DFT results

Formula & System & Theory & Distance from the Mn atom to its nearest neighbour, Se (charge 0) [Å] & Displacement of the Mn atom from the lattice site (charge 0) [Å] \\
\hline
clausthalite (PbSe) & Mn$_\text{Pb}$ & r2SCAN+rVV10 & 2.69 & 0.03 \\